Computed values

| formula | space group | case | method | remark | result |
|---|---|---|---|---|---|
| PtLaMg | P4/nmm | (100) surface, 6.3 Å film | HSE | - | calculated E_gap 0.0 eV |
| Pt5Mn3 | P2/m | neutral platinum monovacancy (VPt) (site 4 of 4), 32-atom cell | GGA-PBEsol | - | average outward displacement of the defect's nearest neighbors -0.042 Å; maximum atomic displacement in the host lattice 0.066 Å |
| CsMnBr3 | P63/mmc | neutral Cs vacancy, 30-atom cell | r²SCAN | not the ground state | total magnetization of the cell 29 Bohr magnetons; highest spin magnetic moment among all atomic sites 4.497 Bohr magnetons |
| V3TiO8 | C222 | - | CHGNet 0.3.0 (machine-learned potential) | - | frequency of the highest optical mode at Γ in the computed cell 695.7 cm-1 |
| NbTl2CsTe4 | I-42m | (100) surface, 8.2 Å film | r²SCAN | - | calculated E_gap 1.7 eV |
| Y3Au3Ag3In2Ga | Imm2 | - | GGA-PBEsol | - | mean bond length at the Ga site for 8-fold coordination 2.857 Å |
| Ta2Te2Se | C2/m | ultrathin sheet, 1 layer | HSE06+D3(BJ) | - | calculated E_gap 0.0 eV |
| NiTe2V2O10 | P-1 | neutral oxygen monovacancy (v_O) (next to 1 Te and 2 V), 30-atom cell, from the pure elements | MS1 | doubtful: it includes the strain energy of another functional's geometry | ΔEf 3.2 eV |
| CoInSb | F-43m | neutral indium monovacancy (VIn), 24-atom cell, from the pure elements | HSE | doubtful: it includes the strain energy of another functional's geometry | ΔEf 1.7 eV |
| Al5N3O3 | Pmm2 | neutral oxygen monovacancy (VO) (2-fold site), 44-atom cell | AM05 | - | calculated largest gap near EF 2.385 eV; calculated energy gap between occupied and unoccupied states 2.385 eV |
| Si6GeSn5 | Cm | neutral antisite silicon on the tin sublattice (SiSn) (site 4 of 5), 36-atom cell, from the pure elements | HSE | doubtful: it includes the strain energy of another functional's geometry | ΔEf -0.2 eV |
| Fe4Mn3 | R3m | ruthenium substitutional on iron (RuFe) (site 1 of 4), 25% Ru | r²SCAN+rVV10 | not the ground state; doubtful: the cells may be in different spin or electronic states, so their differences needn't come from the stated change | N(E) within ~0.4 eV of EF 0.867 states/eV per atom |
| NiAuSn2 | Pmmn | (001) surface, 9.0 Å film | r²SCAN | - | surface energy 0.8 J m⁻² |
| Mo7TaN8 | Cm | phosphorus substitutional on nitrogen (PN) (site 5 of 6), 1 in 16 | r²SCAN | - | N(E) within ~0.4 eV of EF 0.393 states/eV per atom |
| Nb4Sn3 | I4/mmm | (101) surface, 3.5 Å film | rev-vdW-DF2 | doubtful: it includes the strain energy of another functional's geometry | surface energy 1.7 J m⁻² |
| Cd5Zn3Se6Te2 | R3m | - | r²SCAN+D3(BJ)-ATM | - | calculated largest gap near EF 0.220 eV; calculated energy gap between occupied and unoccupied states 0.220 eV |